DFT results

Within HSE, a defect pair of a N atom occupying a C lattice site and a C vacancy (N_{C}–V_{C}) in 3C-carborundum (No. 216) (3C polytype, charge 0, spin 1/2, about Cs symmetry, nucleus: Si with 3 C at 1.87 to 1.92 Å and 1 Si at 2.64 Å, with the most spin, mean of 2 alike) (remark: the isotropic part lacks core polarization) is found to have an isotropic ²⁹Si hyperfine coupling a of -223 MHz and an axial ²⁹Si hyperfine coupling b (A∥ = a + 2b) of -29.4 MHz.